Calculated properties

M06-SX predicts that Cr4Mo3 [C2/m] (+2.25% biaxial strain in the (001) plane) has an average DOS within approximately ±0.2 eV of the Fermi level of 0.401 states/eV per atom. r²SCAN+SOC predicts that Ba₂OsP₂ [I4/mmm, no. 139] (at 4 GPa) has an average DOS within approximately ±0.2 eV of the Fermi level of 0.413 states/eV per atom, a maximum local spin moment of 0.367 μ_B and a maximum absolute site-resolved orbital moment m_orb of 0.232 μ_B. OFR2 predicts that NbSn₂S₃Te₂Se [Cm, no. 8] has an average DOS within approximately ±0.2 eV of the Fermi level of 0.354 states/eV per atom. r2SCAN predicts that PdPtB [P2/m, no. 10] (+2.25% biaxial strain in the (001) plane, other dimensions held) has an average DOS within approximately ±0.2 eV of the Fermi level of 0.274 states/eV per atom, a total energy per atom referenced to zero strain of 16.93 meV per atom and a mean in-plane stress (negative in compression) of 8.775 GPa. r2SCAN predicts that VNbCo₆ [P6̄m2, no. 187] has an average DOS within approximately ±0.2 eV of the Fermi level of 0.769 states/eV per atom. OFR2 gives BiTe [F4̄3m, no. 216] (remark: doubtful) an average DOS within approximately ±0.2 eV of the Fermi level of 0.838 states/eV per atom and an avg. Fermi velocity v_F of 6.134 10⁵ m/s. rev-vdW-DF2 predicts that NbMo₂Se₂Te₄ [P3m1, no. 156] has an average DOS within approximately ±0.2 eV of the Fermi level of 0.514 states/eV per atom. BLYP gives Mn₂Fe₃Co₅ [P4/mmm, no. 123] an average DOS within approximately ±0.2 eV of the Fermi level of 1.388 states/eV per atom, an electron spin polarization in an energy window around E_F of 25.78 % and a maximum local spin moment of 2.010 μ_B. WC predicts that Ta₄V₅ [P3̄m1, no. 164] (on the lattice of Ta4Nb5) has an average DOS within approximately ±0.2 eV of the Fermi level of 1.996 states/eV per atom and a maximum local spin moment of 0.001 μ_B. r²SCAN+D3(BJ) predicts that 2H-NbS₂ [P6₃/mmc, no. 194] (-1% uniaxial strain along [11-20]) has an average DOS within approximately ±0.2 eV of the Fermi level of 0.868 states/eV per atom, a total energy per atom referenced to zero strain of 1.039 meV per atom and a uniaxial stress σ (positive in tension) of -1.686 GPa. rVV10 gives IrGeTe4 [P2/m] (on the lattice of IrSnTe4) an average DOS within approximately ±0.2 eV of the Fermi level of 0.507 states/eV per atom, a Hill-averaged shear modulus G_H of 21.42 GPa, an E_Hill of 53.96 GPa and a Poisson's ratio (Hill) of 0.260. MS1 gives SrAu₃Ni₂ [P6/mmm, no. 191] (remark: doubtful: the cells may be in different spin or electronic states, so their differences needn't come from the stated change) an average DOS within approximately ±0.2 eV of the Fermi level of 0.467 states/eV per atom. PBEsol gives Sn₆Si₃C [R3m, no. 160] an average DOS within approximately ±0.2 eV of the Fermi level of 0.124 states/eV per atom. optB86b-vdW predicts that V₂MoTe₆ [C2/m, no. 12] (+1.5% uniaxial strain along [100]) has an average DOS within approximately ±0.2 eV of the Fermi level of 0.424 states/eV per atom. LDA gives Ta2N [P-31m] an average DOS within approximately ±0.2 eV of the Fermi level of 0.346 states/eV per atom. rMS-RPBEl predicts that Fe₆GaTl [P4/mmm, no. 123] (+1.5% biaxial strain in the (001) plane) has an average DOS within approximately ±0.2 eV of the Fermi level of 0.452 states/eV per atom, an electron spin polarization in an energy window around E_F of -50.72 % and a maximum local spin moment of 2.578 μ_B. r2SCAN predicts that Pt₅Ag₄ [I4/m, no. 87] has an average DOS within approximately ±0.2 eV of the Fermi level of 0.494 states/eV per atom. PBEsol predicts that Pt₂RhCo₄Ni [P4/mmm, no. 123] has an average DOS within approximately ±0.2 eV of the Fermi level of 1.227 states/eV per atom, an electron spin polarization in an energy window around E_F of -48.12 %, a maximum local spin moment of 1.771 μ_B, a MCA energy (positive for easy-axis anisotropy) of 0.748 meV per atom, a magnetocrystalline anisotropy constant K (K > 0 for an easy axis) of 9.854 MJ/m³ and an orbital magnetic moment of the most magnetic element of 0.085 μ_B. r2SCAN predicts that Mn2FeGa [F-43m] has an average DOS within approximately ±0.2 eV of the Fermi level of 0.646 states/eV per atom, an avg. Fermi velocity v_F of 2.330 10⁵ m/s, an electron spin polarization in an energy window around E_F of 36.29 % and a maximum local spin moment of 3.204 μ_B. r2SCAN predicts that FeCo₂Pt₄Ni [P2/m, no. 10] (+0.5% biaxial strain in the (100) plane) has an average DOS within approximately ±0.2 eV of the Fermi level of 0.758 states/eV per atom, an electron spin polarization in an energy window around E_F of -62.34 % and a maximum local spin moment of 3.263 μ_B. PBEsol predicts that Co₂Au₃In₂Bi [Pmm2, no. 25] (at 12 GPa) has an average DOS within approximately ±0.2 eV of the Fermi level of 0.694 states/eV per atom, an electron spin polarization in an energy window around E_F of -39.13 % and a maximum local spin moment of 0.790 μ_B. LDA predicts that FeCo₂PtN [P4/mmm, no. 123] has an average DOS within approximately ±0.2 eV of the Fermi level of 0.950 states/eV per atom, an electron spin polarization in an energy window around E_F of -51.44 % and a maximum local spin moment of 2.454 μ_B. PBEsol predicts that ZrNi₅As [P4/mmm, no. 123] has an average DOS within approximately ±0.2 eV of the Fermi level of 0.486 states/eV per atom. r²SCAN+SOC gives Sc5Ru4In [P4/mmm] an average DOS within approximately ±0.2 eV of the Fermi level of 0.552 states/eV per atom. r2SCAN predicts that InGa3N3Sb [Cm] (on the lattice of InAl3N3Sb) has an average DOS within approximately ±0.2 eV of the Fermi level of 0.353 states/eV per atom. PBEsol predicts that In₄NSb₃ [R3m, no. 160] (at 4.5 GPa) has an average DOS within approximately ±0.2 eV of the Fermi level of 0.212 states/eV per atom. LDA predicts that TiAl₂ [Cmmm, no. 65] has an average DOS within approximately ±0.2 eV of the Fermi level of 0.442 states/eV per atom. TM gives PtAl₃ [P6₃/mmc, no. 194] (remark: doubtful) an average DOS within approximately ±0.2 eV of the Fermi level of 0.419 states/eV per atom. N12 predicts that LiBa₂AuAs₂ [P6̄m2, no. 187] has an average DOS within approximately ±0.2 eV of the Fermi level of 0.025 states/eV per atom, a Hill-averaged shear modulus G_H of 29.89 GPa, an E_Hill of 73.45 GPa, a c11 of 98.41 GPa, a c12 of 29.59 GPa and a c13 of 24.13 GPa. HSE06 predicts that Ag₅Al₂ [P1̄, no. 2] has an average DOS within approximately ±0.2 eV of the Fermi level of 0.213 states/eV per atom. HSE06 predicts that MgCoNi2B [P4/mmm] has an average DOS within approximately ±0.2 eV of the Fermi level of 0.141 states/eV per atom, a Hill-averaged shear modulus G_H of 86.69 GPa, an E_Hill of 222.9 GPa, a c11 of 368.1 GPa, a c12 of 63.30 GPa and a c13 of 77.73 GPa. HSE06 gives Ir₄AgCu [Amm2, no. 38] (+1.2% uniaxial strain along [010]) an average DOS within approximately ±0.2 eV of the Fermi level of 0.665 states/eV per atom, a total energy per atom referenced to zero strain of 1.809 meV per atom and a uniaxial stress σ (positive in tension) of 3.073 GPa.